cubic zinc monoselenide, Al_Zn defect, lowest-energy structure taken separately for each charge by DFT-HSE06 (remark: not checked against measurements) -> variation in defect formation energy with Fermi level at the top of the valence band, charge state +1, isotropic volume change of -1.5% 18 meV, variation in defect formation energy with Fermi level at the top of the valence band, charge state +1, isotropic volume change of +1.5% -17 meV, ΔE_form (-2% biaxial strain, (001) plane, q = +1, EF at VBM) 80 meV, ΔE_form (+2% biaxial strain, (001) plane, q = +1, EF at VBM) 78 meV, change in defect formation energy at -1% strain under uniaxial stress along [110], charge state +1, Fermi level at the VBM 50 meV, change in defect formation energy at +1% strain under uniaxial stress along [110], charge state +1, Fermi level at the VBM 20 meV
beta-trisilicon tetranitride (space group P6_3/m), nearest-neighbor P_Si–Ti_Si pair, lowest-energy structure taken separately for each charge by DFT-HSE06 (remark: the supercell may bias an open shell's anisotropy; not checked against measurements) -> formation energy relative to the unstrained crystal at -1.5% hydrostatic volume strain, defect charge 0 140 meV, formation energy relative to the unstrained crystal at +1.5% hydrostatic volume strain, defect charge 0 -143 meV, formation energy at -2% (001) biaxial strain relative to the unstrained crystal, q = 0 93 meV, formation energy at +2% (001) biaxial strain relative to the unstrained crystal, q = 0 -175 meV, formation energy at -1% strain under [100] uniaxial stress relative to the unstrained crystal, charge state 0, energetically most favourable orientation -18 meV, formation energy at +1% strain under [100] uniaxial stress relative to the unstrained crystal, charge state 0, energetically most favourable orientation -60 meV
4H-carborundum, nearest-neighbor Mg_Si–F_i pair, lowest-energy structure taken separately for each charge by DFT-HSE06 (remark: not checked against measurements) -> variation in defect formation energy with Fermi level at the top of the valence band, charge state -1, isotropic volume change of -1.5% 351 meV, variation in defect formation energy with Fermi level at the top of the valence band, charge state -1, isotropic volume change of +1.5% -346 meV, ΔE_form (+2% biaxial strain, (001) plane, q = -1, EF at VBM) -750 meV, change in defect formation energy at -1% strain under uniaxial stress along [100] for charge state -1, most favorable orientation, Fermi level at the VBM 55 meV, change in defect formation energy at +1% strain under uniaxial stress along [100] for charge state -1, most favorable orientation, Fermi level at the VBM -172 meV
zinc-blende gallium monoarsenide (space group F-43m), Mo_i defect, lowest-energy structure taken separately for each charge by DFT-HSE06 -> variation in defect formation energy with Fermi level at the top of the valence band, charge state +2, isotropic volume change of -1.5% 85 meV, variation in defect formation energy with Fermi level at the top of the valence band, charge state +2, isotropic volume change of +1.5% -79 meV, formation energy shift for q = +2 at EF = EV under -2% in-plane biaxial strain on (001), energetically preferred orientation 269 meV, formation energy shift for q = +2 at EF = EV under +2% in-plane biaxial strain on (001), energetically preferred orientation 126 meV, change in defect formation energy at -1% strain under uniaxial stress along [110] for charge state +2, most favorable orientation, Fermi level at the VBM 140 meV, change in defect formation energy at +1% strain under uniaxial stress along [110] for charge state +2, most favorable orientation, Fermi level at the VBM 30 meV